Computed values

r²SCAN predicts that Nb$_{2}$RuRh$_{4}$Pt [I4/mmm, no. 139] has a formation energy per atom of -0.55 eV/atom.

r²SCAN gives Mo$_{2}$SiO$_{5}$ [P6$_{3}$/mmc, no. 194] a volume per atom of 10.7 Å^3/atom.

r²SCAN+U gives ZnFeO$_{2}$ [P$\bar{4}$m2, no. 115] a bulk modulus B$_{0}$ of 139 GPa.

PBEsol+DMFT at 600 K with a fixed double counting gives Ni$_{2}$Pd$_{3}$Au [Amm2, no. 38] (double counting: fixed, kelvin: 600) a spectral weight on magnetic ions normalised to the total at the poorer edge of the DMFT energy gap, assigned 0 if there is no gap or a broad band sets it of 0.00 %.